crystal & symmetry & case & method & volume change [%] \\
\hline
Ac$_{2}$O$_{3}$ & P$\bar{3}$m1 & 12 GPa & HSE06 & -9.377 \\
ordered Sc$_{0.5}$Al$_{0.5}$N & R3m & 3 GPa & r²SCAN & -1.697 \\